With optB88-vdW//rev-vdW-DF2, we obtain for the NH2NH* fragmentation step giving NH2* + NH* on an Ru(10-15) slab (remark: not checked against measurements) a surface reaction energy ΔE, each adsorbate in its own cell of -1.92 eV.
Calculations on Si3Ge (P-4m2) with Al on 6.25% of the Ge sites (7.5×10²⁰ cm⁻³) (ordered alloy, periodic array of neutral dopants, at the undoped r2SCAN lattice, no spin-orbit coupling) with HSE06 on r2SCAN geometries (remark: not checked against measurements) yield a distance of EF below the VB edge (undoped host, equal number of holes, jellium countercharge) of 0.295 eV.
With r2SCAN meta-GGA, we obtain for an O atom (bonded to 3 In and 1 Ga; 2.73 Å from the defect) at an O vacancy (charge +2; the missing O was bonded to 2 In, 1 Ga and 1 Zn; nearest metals Ga at 2.3 Å, In at 2.3 Å, In at 2.5 Å, Zn at 2.7 Å and In at 3.6 Å) in amorphous In-Ga-Zn oxide (In:Ga:Zn = 4:1:1) (remark: such values missed their lab check; a learned potential made the glass; includes a lasting rearrangement of the glass) an oxygen-17 quadrupolar coupling C_Q of 2.64 MHz and a quadrupolar asymmetry of 0.69.
With r2SCAN+rVV10, we obtain for a free-standing (110) film of 16 cation layers cut from polar orthorhombic (Pca21) ZrO2 (polar axis c, bare) (remark: this method missed its lab check) a relative change in interlayer spacing from the bulk value for cation layers 1 and 2 (layer 1 at the surface, mean of the two faces) of -17.0 %, a relative change in interlayer spacing from the bulk value for cation layers 2 and 3 (layer 1 at the surface, mean of the two faces) of 7.6 %, a relative change in interlayer spacing from the bulk value for cation layers 3 and 4 (layer 1 at the surface, mean of the two faces) of -4.7 %, a relative change in interlayer spacing from the bulk value for cation layers 4 and 5 (layer 1 at the surface, mean of the two faces) of 1.7 %, a relative change in interlayer spacing from the bulk value for cation layers 5 and 6 (layer 1 at the surface, mean of the two faces) of -1.1 % and a relative change in interlayer spacing from the bulk value for cation layers 6 and 7 (layer 1 at the surface, mean of the two faces) of 0.3 %.
Calculations on interstitial Na in amorphous SiBCN containing 8% H (Fermi level at mid-gap) with HSE06 on r2SCAN geometries (remark: not checked against measurements; the glass is a bond-switching model; the guest binds to a flaw of the glass in some cells) yield an equilibrium charge state of 1 e.
Calculations on a rock-salt MgO supercell with 4 of its 16 Mg atoms replaced by Be (one quasi-random cell, (111) film at +2% biaxial strain, space group P1, pseudocubic axes a ≤ b ≤ c) with DFT-LDA (remark: the same calculation in PBEsol on the r2SCAN+rVV10 structure missed its lab check; for one orientation of the dopants) yield an ε∞,aa of 3.15, a bb component of the electronic dielectric tensor of 3.16 and a high-frequency dielectric constant along c of 3.14.
With r2SCAN+rVV10, we obtain for the band of the O-H stretch of OH bonded to Hf and Si (one mode per cell) at the reacting site after the step O-H* + Hf(NEtMe)4 → O-Hf(NEtMe)3* + HNEtMe on α-cristobalite SiO2(101) with a single-silanol density of 4.9 nm⁻² (1.6 nm² cell) (remark: such values missed their lab check in r2SCAN+rVV10; the product may have lower forms) a harmonic normal-mode frequency of 3737 1/cm, a 0→1 transition wavenumber (Morse oscillator estimate) of 3546 1/cm and a harmonic frequency with H replaced by D of 2721 1/cm.
With r2SCAN meta-GGA, we obtain for an O atom (bonded to 1 In and 2 Ga; 3.02 Å from the defect) at interstitial H (charge +1; as a hydroxyl; nearest metals Ga at 2.4 Å, Zn at 2.5 Å, In at 2.7 Å, Ga at 2.8 Å and In at 3.1 Å) in a-InGaZnO4 (remark: not checked against measurements; a learned potential made the glass; without the cell's charged background, about 0.2 eV higher per unit of positive charge; with the core hole its sign may differ) an initial-state O 1s core-level binding energy shift relative to the O average in the defect-free film of 0.15 eV and an initial-state O 1s core-level binding energy shift relative to the same atom in the defect-free structure of 0.12 eV.